First-principles data

1. tetragonal Na2AgPO4 (space group I-42m, #121): DFT (PBEsol) volume 13.6 Å^3/atom
2. cubic MnNi3S4 (space group P-43m, #215), nitrogen substitutional on sulfur (N_S), 1 in 16: r2SCAN meta-GGA density of electronic states g(E) within roughly 0.4 eV on either side of the Fermi level 0.574 states/eV per atom
3. pyrochlore La2Zr2O7, tellurium substitutional on zirconium (Te_Zr), 1 in 8: HSE06 hybrid DFT computed widest gap in the density of states around EF 4.384 eV, computed gap between the highest occupied and lowest unoccupied levels 4.384 eV
4. orthorhombic CrOCl (space group Pmmn, #59), 2D form, 1 layer: r2SCAN+rVV10 net spin moment 1.00 μB per atom
5. trigonal FrCu3S2 (space group P-3m1, #164): B1WC computed widest gap in the density of states around EF 2.725 eV, computed gap between the highest occupied and lowest unoccupied levels 2.725 eV
6. Mn2CoAl2B2 (space group Cmmm), (100) surface, 7.1 Å film: HSE12s computed bandgap energy 0.00 eV
7. Sn2ZrF8 (space group C2/m): rVV10 unit-cell parameter a 10.37 Å, unit-cell edge length b 7.701 Å, lattice parameter c 4.976 Å, volumetric mass density 4.230 g cm⁻³, mean nearest-neighbor separation 2.102 Å, conventional unit cell angle β 108.3 degrees
8. IrPdCo2Si2 (space group P4mm): SevenNet-l3i5 (machine-learned potential) volume 12.6 Å^3/atom